Simulation summary

Compound & System & Theory & Remark & Log10 of the backward rate constant in s⁻¹ (300 °C, per site at unit coverages) \\
\hline
the reaction Mo(N(CH3)2)4* → Mo(CH3NCH2)(N(CH3)2)3* + H* on Mo(110) precovered with 9.1 C per nm² & 1.75 nm² cell & harmonic transition-state theory on optB88-vdW//rev-vdW-DF2 & the same calculation in rev-vdW-DF2 missed its lab check on clean surfaces' barriers; the surface itself rearranges; the layer rearranges into a lower form than its reference; the layer has a lower arrangement that the search missed; counts from the reactant's rearranged layer; may include a further rebuilding of the surface & -2.5 \\